- Mg2Si [P4/nmm, tetragonal], (100) face, thickness t = 8.3 Å: MACE-MPA-0 (machine-learned potential) surface energy 0.66 J/m2
- MnIrCoAl [F-43m, cubic], (110) face, thickness t = 8.3 Å: SevenNet-0 (machine-learned potential) surface energy 1.96 J/m2
- Rb2NiCl5 [I4mm], (100) surface, 14.1 Å film: DFT (PBEsol) surface energy 0.14 J/m2
- ScAuSn [P63mc, hexagonal], (10-10) face, thickness t = 15.7 Å: AM05 (remark: doubtful: it includes the strain energy of another functional's geometry) surface energy 1.50 J/m2
- Au2SnBi [P-6m2], (11-20) surface, 6.7 Å film: r2SCAN meta-GGA surface energy 0.58 J/m2
- Sr3Bi2 [R-3c], (10-11) surface, 10.4 Å film: MACE-MPA-0 (machine-learned potential) surface energy 0.41 J/m2
- Ru2NiAl3 [P4/mmm], (110) surface, 8.4 Å film: r2SCAN meta-GGA surface energy 2.25 J/m2
- Ti5Ni7 [P-3m1, trigonal], (10-10) face, thickness t = 8.2 Å: HSE06 hybrid DFT (remark: doubtful: it includes the strain energy of another functional's geometry) surface energy 2.16 J/m2
- Ru3Ir2NiAl2 [P4/mmm, tetragonal], (110) face, thickness t = 7.7 Å: r²SCAN+rVV10 surface energy 3.03 J/m2
- PtPd2Al [I4/mcm, tetragonal], (101) face, thickness t = 4.4 Å: HSE06 hybrid DFT (remark: doubtful: it includes the strain energy of another functional's geometry) surface energy 1.55 J/m2
- Zn2Al7 [P-31m], (10-10) surface, 16.9 Å film: vdW-DF2 (remark: doubtful: it includes the strain energy of another functional's geometry) surface energy 0.49 J/m2
- Ba3Cu2O6 [I4/mmm, tetragonal], (101) face, thickness t = 3.8 Å: MACE-MPA-0 (machine-learned potential) surface energy 0.69 J/m2
- Mg4TiPt5 [P4/mmm, tetragonal], (110) face, thickness t = 4.1 Å: PET-OMAD-S (machine-learned potential) surface energy 1.52 J/m2
- Zn2SiO4 [I-42m], (101) surface, 4.0 Å film: DFT (PBEsol) surface energy 0.73 J/m2
- LaIrGeN [P4/nmm, tetragonal], (100) face, thickness t = 8.1 Å: DFT (PBEsol) surface energy 1.36 J/m2
- FeCo2Ni2 [R-3m], (10-11) surface, 8.5 Å film: PET-OMat-S (machine-learned potential) surface energy 2.45 J/m2
- Cu8In [I4/mmm, tetragonal], (100) face, thickness t = 3.9 Å: DFT-LDA (remark: doubtful: it includes the strain energy of another functional's geometry) surface energy 2.31 J/m2
- Sc4IrCu2In [R-3m, rhombohedral], (11-20) face, thickness t = 4.6 Å: r2SCAN meta-GGA surface energy 1.26 J/m2
- BaTlSb [P63mc], (10-10) surface, 16.7 Å film: rMS-RPBEl (remark: doubtful: it includes the strain energy of another functional's geometry) surface energy 0.53 J/m2
- K2Sn3Te5 [C2/m, monoclinic], (100) face, thickness t = 13.6 Å: SevenNet-l3i5+D3(BJ) (machine-learned potential) surface energy 0.25 J/m2
- β-Co2As2O7, (110) face, thickness t = 5.0 Å: HSE06 hybrid DFT surface energy 0.45 J/m2
- Rb2CuVS4 [Fddd, orthorhombic], (010) face, thickness t = 6.6 Å: MACE-MPA-0 (machine-learned potential) surface energy 0.22 J/m2
- Mg2Y3Sc [P4/mmm], (101) surface, 7.0 Å film: MACE-MPA-0 (machine-learned potential) (remark: doubtful: the cells may differ in a second way, such as a distortion that only some of them made, so their differences needn't come from the stated change) surface energy 0.90 J/m2
- HfNbAg [P4/nmm, tetragonal], (100) face, thickness t = 8.5 Å: HSE06 hybrid DFT (remark: doubtful: it includes the strain energy of another functional's geometry) surface energy 1.95 J/m2
- Pt5Ag4 [I4/mmm, tetragonal], (100) face, thickness t = 8.5 Å: HISS (remark: doubtful: it includes the strain energy of another functional's geometry) surface energy 1.73 J/m2
- rhombohedral V2O3, (10-11) face, thickness t = 6.0 Å: r²SCAN+D3(BJ) surface energy 2.07 J/m2
- YCo2AlC [Cmcm, orthorhombic], (100) face, thickness t = 5.7 Å: r2SCAN meta-GGA surface energy 2.30 J/m2
- PdAu2Sn6 [C2/m, monoclinic], (100) face, thickness t = 20.2 Å: r2SCAN meta-GGA surface energy 0.69 J/m2
- BaYNO [Pca21, orthorhombic], (100) face, thickness t = 7.1 Å: DFT (PBEsol) surface energy 0.83 J/m2
- Sr2MgZnBi4 [I-4m2], (100) surface, 9.1 Å film: SevenNet-0 (machine-learned potential) surface energy 0.30 J/m2
- Rh2ZnSn4 [R-3m, rhombohedral], (10-11) face, thickness t = 3.7 Å: r²SCAN+D3(BJ)-ATM surface energy 0.99 J/m2
- TiNi3Al4 [I4/mmm, tetragonal], (100) face, thickness t = 3.9 Å: HSE06 hybrid DFT (remark: doubtful: it includes the strain energy of another functional's geometry) surface energy 1.74 J/m2